Crystal & Symmetry & System & Functional & Result \\
\hline
(001)-oriented CsAgCl$_2$ surface & P4/nmm & 9.7 Å slab & r2SCAN+D4 & CBM depth below vacuum 2.42 eV \\
MgTa$_2$Se$_3$S & Pmn2$_1$ & - & r²SCAN & theoretical density 7.805 g/cc; ⟨d$_{NN}$⟩ 2.535 angstrom; lattice parameter a 3.479 angstrom; unit-cell parameter b 5.953 angstrom; c-axis length 13.46 angstrom; average nearest-neighbor distance around S (CN = 4) 2.490 angstrom \\
Pd$_3$Au$_3$Ga$_2$ & P-62m & - & PET-MAD-S 1.6 (machine-learned potential) & Hill shear modulus 32.65 GPa; VRH-averaged elastic modulus E 90.46 GPa; elastic stiffness c11 181.6 GPa; elastic stiffness c12 119.7 GPa; elastic stiffness c13 117.9 GPa; elastic stiffness c33 134.8 GPa \\
(101)-oriented ScNi$_2$Ge$_3$ surface & I4/mmm & 7.7 Å slab & GGA-PBEsol & surface energy γ 1.59 J m-2 \\